DFT results

mBEEF gives NbW3Se6Te2 (P-6m2) (-1.6% uniaxial strain along [1-100]) a density of states within about 0.4 eV of the Fermi level of 0.238 states/eV per atom.
PBEsol gives Pt7Ni4 (P-1) (remark: doubtful: the average over energy may be far from the value at the Fermi level itself, and can even change the other way) a density of states within about 0.4 eV of the Fermi level of 1.488 states/eV per atom.
rev-vdW-DF2 predicts that the molybdenum vanadium telluride MoVTe$_4$ (P$\bar{3}$m1) (+2% (0001) biaxial strain) has a density of states within about 0.4 eV of the Fermi level of 0.345 states/eV per atom, a spin polarisation near the Fermi level of -19.86 %, a largest spin moment on one atom of 0.861 μB, an energy relative to the unstrained cell of 8.068 meV/atom and a mean in-plane stress, positive in tension of 2.516 GPa.
rev-vdW-DF2 gives Mg4Sc6HfZr (I4/mmm) (+1% biaxial strain in the (001) plane) a density of states within about 0.4 eV of the Fermi level of 1.119 states/eV per atom.
HISS+SOC predicts that the calcium copper bismuth antimonide Ca$_2$Cu$_2$BiSb (P$\bar{4}$m2) has a density of states within about 0.4 eV of the Fermi level of 0.035 states/eV per atom.
PBEsol gives intermetallic TiMnCo$_4$Pb$_2$ (P4/nmm) (constrained to the TiMnCo$_4$Sn$_2$ lattice) a density of states within about 0.4 eV of the Fermi level of 0.539 states/eV per atom, a spin polarisation near the Fermi level of 14.81 % and a largest spin moment on one atom of 3.288 μB.
HSE06 gives intermetallic Zr$_3$TaCr$_8$ (R3m) a density of states within about 0.4 eV of the Fermi level of 0.413 states/eV per atom.
PBEsol gives the iron thallium sulfide Fe$_2$TlS$_3$ (Cmcm) a density of states within about 0.4 eV of the Fermi level of 0.589 states/eV per atom.
PBEsol gives Pd$_5$Ni$_2$Si$_2$Ge$_2$ (P3m1) a density of states within about 0.4 eV of the Fermi level of 0.384 states/eV per atom.
r2SCAN gives Cu4SnGeTe6 (Cm) (-0.5% uniaxial strain along [010]) a density of states within about 0.4 eV of the Fermi level of 0.186 states/eV per atom, an energy relative to the unstrained cell of 0.175 meV/atom and a uniaxial stress, positive in tension of -0.360 GPa.
PBEsol gives intermetallic SrCa$_2$Cu$_9$ (R$\bar{3}$m) (-3% (0001) biaxial strain) a density of states within about 0.4 eV of the Fermi level of 0.439 states/eV per atom, an energy relative to the unstrained cell of 11.21 meV/atom and a mean in-plane stress, positive in tension of -3.774 GPa.
PBEsol predicts that intermetallic Ni$_3$HgAlGa (Pmmm) (-0.5% (001) biaxial strain) has a density of states within about 0.4 eV of the Fermi level of 0.473 states/eV per atom, an energy relative to the unstrained cell of 0.357 meV/atom and a mean in-plane stress, positive in tension of -0.933 GPa.
r2SCAN+D3(BJ) predicts that the molybdenum zirconium tin sulfide Mo$_2$ZrSnS$_8$ (Amm2) has a density of states within about 0.4 eV of the Fermi level of 0.333 states/eV per atom, a spin polarisation near the Fermi level of 6.82 % and a largest spin moment on one atom of 0.785 μB.
r2SCAN predicts that intermetallic SrIr$_2$In$_9$ (P6/mmm) has a density of states within about 0.4 eV of the Fermi level of 0.250 states/eV per atom.
PBEsol predicts that intermetallic V$_8$CrMo$_3$ (C2/m) (+1.5% equibiaxial strain in (100), other strain components zero) has a density of states within about 0.4 eV of the Fermi level of 1.207 states/eV per atom, an energy relative to the unstrained cell of 9.320 meV/atom and a mean in-plane stress, positive in tension of 6.940 GPa.
rev-vdW-DF2 gives the hafnium tin telluride Hf$_2$Sn$_3$Te$_{10}$ (P$\bar{3}$m1) (+2% equibiaxial strain in (0001), other strain components zero) a density of states within about 0.4 eV of the Fermi level of 0.456 states/eV per atom, an energy relative to the unstrained cell of 4.771 meV/atom and a mean in-plane stress, positive in tension of 1.515 GPa.
optB86b-vdW gives intermetallic Ta$_8$Ru$_3$Cu$_5$ (P4mm) a density of states within about 0.4 eV of the Fermi level of 0.582 states/eV per atom.
MS-PBEl gives ordered FeCo$_2$Al$_{0.5}$Ga$_{0.5}$ (P4/nmm) a density of states within about 0.4 eV of the Fermi level of 0.319 states/eV per atom, a spin polarisation near the Fermi level of 34.67 % and a largest spin moment on one atom of 2.816 μB.
LDA predicts that the hafnium niobium sulfide HfNbS$_4$ (P$\bar{3}$m1) (under uniaxial strain of +0.8% in the [1$\bar{1}$00] direction) has a density of states within about 0.4 eV of the Fermi level of 0.371 states/eV per atom.
r2SCAN predicts that the lutetium hafnium nitride Lu$_5$HfN$_6$ (C2/m) has a density of states within about 0.4 eV of the Fermi level of 0.111 states/eV per atom.
r2SCAN gives the lanthanum osmium arsenide LaOs$_4$As$_{12}$ (Im$\bar{3}$) (pressure: 6 GPa) a density of states within about 0.4 eV of the Fermi level of 0.535 states/eV per atom.
r2SCAN predicts that intermetallic Mn$_4$Fe$_8$CoNi (C2) (remark: doubtful: the result may owe much to the strain of another method's geometry) has a density of states within about 0.4 eV of the Fermi level of 0.994 states/eV per atom, a spin polarisation near the Fermi level of -9.19 % and a largest spin moment on one atom of 3.079 μB.
r2SCAN predicts that the yttrium tungsten copper oxide YW$_4$Cu$_3$O$_{12}$ (Im$\bar{3}$) has a density of states within about 0.4 eV of the Fermi level of 0.441 states/eV per atom, a shear modulus (Hill average) of 50.78 GPa, a Young's modulus (Hill average) of 141.6 GPa, an elastic constant C11 of 422.3 GPa, an elastic constant C12 of 121.8 GPa and an elastic constant C44 of 19.43 GPa.
PBEsol gives intermetallic CrRhPtPd (P4mm) (+1.5% (100) biaxial strain) a density of states within about 0.4 eV of the Fermi level of 1.013 states/eV per atom, a largest spin moment on one atom of 1.665 μB, an energy relative to the unstrained cell of 9.469 meV/atom and a mean in-plane stress, positive in tension of 6.977 GPa.
r2SCAN+rVV10 predicts that the tantalum molybdenum selenide TaMo$_3$Se$_8$ (P$\bar{6}$m2) has a density of states within about 0.4 eV of the Fermi level of 0.199 states/eV per atom.
rev-vdW-DF2 predicts that the molybdenum tungsten sulfide MoW$_2$S$_8$ (P$\bar{3}$m1) has a density of states within about 0.4 eV of the Fermi level of 0.482 states/eV per atom.
LAK predicts that ordered MoIn$_{0.5}$Ga$_{0.5}$O$_4$ (Imm2) has a density of states within about 0.4 eV of the Fermi level of 0.204 states/eV per atom, a spin polarisation near the Fermi level of 92.54 % and a largest spin moment on one atom of 1.283 μB.
r2SCAN predicts that HfNi6Ge6 (P6/mmm) (+1.5% biaxial strain in the (0001) plane) has a density of states within about 0.4 eV of the Fermi level of 0.549 states/eV per atom, an energy relative to the unstrained cell of 5.369 meV/atom and a mean in-plane stress, positive in tension of 4.275 GPa.
r2SCAN predicts that In$_4$Ga$_3$P$_5$Sb$_2$ (R3m) has a density of states within about 0.4 eV of the Fermi level of 0.357 states/eV per atom.
HSE06 gives Fe2Ni9Pb (P4/mmm) a density of states within about 0.4 eV of the Fermi level of 0.263 states/eV per atom, a spin polarisation near the Fermi level of -1.55 % and a largest spin moment on one atom of 3.526 μB.
mBEEF gives Mo3ReS6Te2 (Cm) (2 GPa) a density of states within about 0.4 eV of the Fermi level of 0.239 states/eV per atom.
r2SCAN predicts that Hf2Cr2AlC3 (P63/mmc) has a density of states within about 0.4 eV of the Fermi level of 0.297 states/eV per atom, a spin polarisation near the Fermi level of 32.78 % and a largest spin moment on one atom of 2.242 μB.